Compound	System	Functional	Maximum atomic displacement in the slab as the SiF$_{2}$ clears the surface [Å]
H/Si(100)-(2×1) (1 H per dimer atom) + HF (1.7 nm⁻²)	recoil ejection of SiF2 from the surface, SiF$_{2}$ group with 2 Si–Si bonds to the solid and its Si at 1.38 Å below the outermost atom, launched as a whole with 5.86 eV along the outward normal, 1.18 nm² surface cell, T = 0 K, single trajectory	r2SCAN molecular dynamics	0.86